Sc₂IrNi₂Pt (space group C2/m) / LDA (VWN) (remark: doubtful: it includes the strain energy of another functional's geometry) / mixing enthalpy with respect to R3̄m Sc₂IrNi₃ and R3̄m Sc₂IrPt₃: -54.01 meV/atom